Simulation summary

Within ωB97M-V/SMD//B3LYP-D4 with no outer waters, the aqueous species Cr(C10H12N2O8)⁻ (distorted octahedral, quartet, ligand bound by 2 amine N and 4 carboxyl O; ligand, in any protonation state: ethylenediaminetetraacetate) is found to have an IAO charge on Cr of 1.41 e, an intrinsic atomic orbital charge on the ethylenediaminetetraacetate ligand of -2.42 e and a spin population on Cr of 2.95.